Cu<sub>5</sub>Sn in F-43m | r2SCAN | mean linear thermal expansion coefficient at room temperature within the full quasi-harmonic approximation (r2SCAN) 28.8 ×10⁻⁶ K⁻¹ | degree of cancellation of the positive thermal expansivity contribution by negative-γ phonon modes at room temperature (r2SCAN meta-GGA) 0.00 %
Co<sub>5</sub>Ga<sub>8</sub> in I4<sub>1</sub>/a, double counting: fixed, bands: r2scan, kelvin: 600 | r2SCAN+DMFT at 600 K with a fixed double counting (remark: with mostly assumed scattering) | thermoelectric power factor S²σ of the paramagnetic phase at 600 K from DMFT 0.0 μW/(cm K²) | κ<sub>el</sub> (DMFT, PM phase, T = 600 K) 8.9 W/m-K
F<sub>6</sub>PTl in R-3 | r2SCAN+rVV10 | total magnetic moment per atom 0.00 μ_B/atom
(001) B<sub>4</sub>TaTi<sub>2</sub> surface in Imm2 | r2SCAN | surface formation energy 3.28 J/m2
Bi<sub>3</sub>Ir<sub>3</sub>TiZr<sub>2</sub> in I-4m2 | r2SCAN | bulk modulus K 147 GPa
BaK<sub>4</sub>O<sub>12</sub>U<sub>3</sub> in Fmm2 | r2SCAN+rVV10 with independent particles and HSE06's gap, at long wavelengths | zero-frequency birefringence at the independent-particle level 0.027 | static refractive index in the independent-particle approximation 1.86
Sr3Fe2Si3O12 in Ia-3d | r2SCAN+U | largest atomic magnetic moment 4.08 μ_B | J<sub>s</sub> 0.00 T | energy of the lowest non-ferromagnetic order relative to the ferromagnetic state -8 meV per magnetic atom
Bi<sub>3</sub>Cu<sub>3</sub>Mg<sub>2</sub>Mn in Imm2 | r2SCAN | crystallographic density D<sub>x</sub> 8.04 g/cm^3 | signed distance to the hull of all other phases (positive above) 66 meV/atom | energy of cohesion 2.87 eV/atom | N(E<sub>F</sub>) 0.14 per eV per atom
(40-41) Co<sub>6</sub>GaNi<sub>9</sub> surface in R-3m | r2SCAN | workfunction 4.92 eV
(31-1) N<sub>3</sub>Sc<sub>3</sub>Zr surface in Cm | r2SCAN | surface formation energy 1.45 J/m2
SnGe2O6 in Pbcn | HSE06 | ΔE<sub>f</sub> -1.65 eV/atom
HIrTh in P-6m2 | r2SCAN | ΔE<sub>f</sub> -0.48 eV/atom
(210) cubic AsB surface | r2SCAN (remark: may be polar) | surface formation energy 1.83 J/m2
Be<sub>2</sub>CuGaTe<sub>4</sub> in I-4 | r2SCAN | ΔE<sub>f</sub> -0.39 eV/atom
Bi<sub>2</sub>KNi<sub>2</sub>SbZr<sub>2</sub> in P3m1 | r2SCAN | ΔE<sub>f</sub> -0.59 eV/atom
BiIn<sub>3</sub>Te<sub>2</sub> in I4/mmm | r2SCAN+rVV10 | ΔE<sub>f</sub> -0.28 eV/atom
Ni3PdCd2Ga2 in P4/mmm, spin-orbit: if heavy | r2SCAN with the coupling to phonons | Sommerfeld coefficient γ (r2SCAN, SOC-corrected where applicable) 9.08 mJ/(mol K²)
GaSe<sub>4</sub>Y<sub>5</sub> in I4/m | r2SCAN+rVV10 | ΔE<sub>f</sub> -1.85 eV/atom
CrWO4 in C2/m, temperature: 300 | Boltzmann equation in r2SCAN | average phonon broadening relative to mode frequency at room temperature from the BTE with the r2SCAN functional 0.80 % | relative coherence contribution to the lattice thermal conductivity at room temperature (BTE, r2SCAN) 1.02 %
Cr<sub>2</sub>NbO<sub>14</sub>SbY<sub>4</sub> in C2 | r2SCAN+U, at 300 K with vibrations | vibrationally corrected r²SCAN+U equilibrium volume at room temperature 12.18 Å³/atom
Mg15NiO16 in R-3m | r2SCAN+U | bulk modulus K 170 GPa
(20-21) AuCaCu<sub>4</sub> surface in P-6m2 | r2SCAN | surface formation energy 1.23 J/m2
Er<sub>7</sub>In<sub>9</sub>O<sub>24</sub> in R-3 | r2SCAN | volume 13.7 Å³/atom
BaPt<sub>3</sub>Zn<sub>2</sub> in P6/mmm, spin-orbit: if heavy | Ziman's formula (on r2SCAN's electron-phonon coupling, with PBEsol's spin-orbit correction) | (1/ρ)(dρ/dT) of the phonon-limited resistivity at room temperature in r2SCAN with any SOC correction 0.346 % per K
Be<sub>2</sub>MgS<sub>3</sub> in Cmc2<sub>1</sub> | GW (G0W0@r2SCAN) | theoretical band-gap energy 5.90 eV
Rb4KTlCd2Ga2Se8 in P21 | r2SCAN | shear modulus G 9 GPa | Young modulus 24 GPa
In3Te4 in R-3m, (0001) surface | r2SCAN+rVV10 | workfunction 5.06 eV
Au<sub>2</sub>CoFeO<sub>4</sub> in R-3m | r2SCAN+U | largest atomic magnetic moment 3.96 μ_B | J<sub>s</sub> 0.00 T | energy of the lowest non-ferromagnetic order relative to the ferromagnetic state -8 meV per magnetic atom
Hf<sub>3</sub>InN in Cmcm | r2SCAN | crystallographic density D<sub>x</sub> 12.47 g/cm^3 | signed distance to the hull of all other phases (positive above) -32 meV/atom | energy of cohesion 6.22 eV/atom | N(E<sub>F</sub>) 0.41 per eV per atom
Mg6CuAg2In2Al in P4/mmm | r2SCAN | ΔE<sub>f</sub> -0.11 eV/atom
PtGa2O5 in C2/m | HSE06 | volume 12.2 Å³/atom
(110) BeC<sub>2</sub>Sc<sub>2</sub> surface in I4/mmm | r2SCAN | surface formation energy 1.24 J/m2